LDA gives a Si-on-N substitution (Si$_{N}$) (site 3 of 3) in ordered Sc$_{0.8}$Al$_{0.2}$N (R$\bar{3}$m, no. 166) (1 of 20 replaced) (remark: doubtful: it includes the strain energy of another functional's geometry) a ΔE$_{sub}$ of 7.76 eV. PBE gives Ti3WCN (Imm2) a ΔE$_f$ of -0.82 eV atom⁻¹. HSE06 predicts that a (11$\bar{2}$0)-oriented 3R-CuInO$_2$ surface (8.4-Å-thick slab) has an ionization potential (IP) of 5.20 eV. PBE gives a (110) film of InP (about 8 Å thick, with N for the outermost P) an ionization potential (IP) of 4.79 eV.